First-principles data

(100)-oriented orthorhombic BeHgS2 surface (Pmn21), 7.4 Å film
functional: r2SCAN meta-GGA
surface energy per unit area: 0.3 J m⁻²

(100)-oriented tetragonal BaCrO4 surface (I41/amd), 7.8 Å film
functional: DFT (PBEsol)
surface energy per unit area: 0.2 J m⁻²

Ir2Ni (Immm), (110) surface, 13.0 Å film
functional: optB88-vdW
remark: doubtful: it includes the strain energy of another functional's geometry
surface energy per unit area: 2.5 J m⁻²

(010)-oriented monoclinic ordered Mg0.5Hg0.5S surface (Cm), 10.3 Å film
functional: DFT (PBEsol)
surface energy per unit area: 0.4 J m⁻²

(100)-oriented orthorhombic Ag3Mg3Zn2 surface (Immm), 6.7 Å film
functional: HSE06 hybrid DFT
remark: doubtful: it includes the strain energy of another functional's geometry
surface energy per unit area: 1.0 J m⁻²

Ti2Ru3Ga (P4/mmm), (101) surface, 11.5 Å film
functional: HSE06 hybrid DFT
remark: doubtful: it includes the strain energy of another functional's geometry
surface energy per unit area: 3.0 J m⁻²

Sc4NS (C2/m), (010) surface, 5.0 Å film
functional: r2SCAN meta-GGA
surface energy per unit area: 1.6 J m⁻²

Rb2ZrCl4Br2 (I4/m), (101) surface, 6.0 Å film
functional: DFT (PBEsol)
surface energy per unit area: 0.1 J m⁻²

(100)-oriented tetragonal ordered In0.4Ga0.6P surface (I-4m2), 5.9 Å film
functional: r2SCAN+SOC
remark: doubtful: it includes the strain energy of another functional's geometry
surface energy per unit area: 0.9 J m⁻²

(110)-oriented tetragonal Ta8Ti surface (I4/mmm), 13.9 Å film
functional: vdW-DF
remark: doubtful: it includes the strain energy of another functional's geometry
surface energy per unit area: 2.4 J m⁻²

(100)-oriented PbFCl-type CeClO surface, 4.0 Å film
functional: PBEsol+U
surface energy per unit area: 0.5 J m⁻²

In3AsSSe2 (Pmn21), (100) surface, 6.2 Å film
functional: HSE06 hybrid DFT
surface energy per unit area: 0.4 J m⁻²

Pt2ZnSi2 (C2/m), (110) surface, 12.4 Å film
functional: r2SCAN meta-GGA
remark: doubtful: it includes the strain energy of another functional's geometry
surface energy per unit area: 1.4 J m⁻²

Au4Ag5 (I4/mmm), (110) surface, 12.2 Å film
functional: mBEEF
remark: doubtful: it includes the strain energy of another functional's geometry
surface energy per unit area: 0.8 J m⁻²

(001)-oriented monoclinic Cu6PdPt5 surface (P2/m), 19.5 Å film
functional: HSE12s
remark: doubtful: it includes the strain energy of another functional's geometry
surface energy per unit area: 1.4 J m⁻²

(110)-oriented orthorhombic Ge4La2PdRh surface (Amm2), 6.2 Å film
functional: MACE-MPA-0 (machine-learned potential)
surface energy per unit area: 1.0 J m⁻²

(110)-oriented cubic GaInLaY surface (F-43m), 5.3 Å film
functional: HSE06 hybrid DFT
remark: doubtful: it includes the strain energy of another functional's geometry
surface energy per unit area: 0.9 J m⁻²

(11-20)-oriented trigonal Cl6CsMgTl surface (P312), 6.6 Å film
functional: PET-MAD-S 1.6+D3(BJ) (machine-learned potential)
surface energy per unit area: 0.2 J m⁻²

(10-10)-oriented hexagonal NiPo surface (P63/mmc), 14.4 Å film
functional: DFT (PBEsol)
surface energy per unit area: 0.7 J m⁻²

Sc2SnN (R-3m), (11-20) surface, 6.5 Å film
functional: optB88-vdW
remark: doubtful: it includes the strain energy of another functional's geometry
surface energy per unit area: 1.5 J m⁻²

(001)-oriented triclinic AgCu3In surface (P-1), 12.1 Å film
functional: HSEsol
remark: doubtful: it includes the strain energy of another functional's geometry
surface energy per unit area: 1.2 J m⁻²

MgCd4S5 (R3m), (11-20) surface, 8.2 Å film
functional: DFT (PBEsol)
surface energy per unit area: 0.5 J m⁻²

(0001)-oriented Sm-type Li surface, 22.3 Å film
functional: MEAM (force field)
surface energy per unit area: 0.4 J m⁻²

(110)-oriented tetragonal AgRh2Si surface (P4/mmm), 4.0 Å film
functional: DFT (PBEsol)
surface energy per unit area: 1.9 J m⁻²

(100)-oriented orthorhombic Al3Ca2 surface (Fdd2), 10.1 Å film
functional: DFT-LDA
remark: doubtful: it includes the strain energy of another functional's geometry
surface energy per unit area: 1.0 J m⁻²

(010)-oriented monoclinic HfNiSi2Ta surface (C2/m), 7.6 Å film
functional: HSE06 hybrid DFT
remark: doubtful: it includes the strain energy of another functional's geometry
surface energy per unit area: 2.6 J m⁻²

(110)-oriented cubic IrTi3 surface (Fm-3m), 6.6 Å film
functional: HSE06 hybrid DFT
remark: doubtful: it includes the strain energy of another functional's geometry
surface energy per unit area: 2.1 J m⁻²

In2VO5 (Cmcm), (001) surface, 5.1 Å film
functional: HSE06 hybrid DFT
remark: doubtful: it includes the strain energy of another functional's geometry
surface energy per unit area: 1.2 J m⁻²

(110)-oriented tetragonal AlLiSe2 surface (I-42d), 10.3 Å film
functional: PET-OMat-S (machine-learned potential)
surface energy per unit area: 0.5 J m⁻²

LiZrRhPb (F-43m), (110) surface, 9.2 Å film
functional: r2SCAN meta-GGA
surface energy per unit area: 1.4 J m⁻²

(11-20)-oriented hexagonal Ni2SbSn surface (P-6m2), 7.8 Å film
functional: r2SCAN meta-GGA
surface energy per unit area: 1.3 J m⁻²

(11-20)-oriented rhombohedral Cd3Mg2S3Se2 surface (R3m), 8.3 Å film
functional: r2SCAN+D4
surface energy per unit area: 0.5 J m⁻²